Simulation summary

compound & space group & theory & formation energy per atom [eV/atom] \\
\hline
Au1 La1 Si1 Zn2 & Imm2 & PET-OMat-S (machine-learned potential) & -0.56 \\
K1 Na3 S4 Ti1 & P$\bar{4}$3m & r2SCAN & -1.45 \\